DFT results

PBEsol on HSE06 geometries gives F on O's site in monoclinic ZrO2 (P21/c) (charge 0, spin 1/2, on the O site with 3 Zr at a mean 2.09 Å, about C1 symmetry, nucleus: Zr with 7 O at 2.07 to 2.29 Å, 3.32 Å from the atom with the most spin) (remark: not checked against measurements) a ⁹¹Zr quadrupole coupling constant C_Q of -20.8 MHz.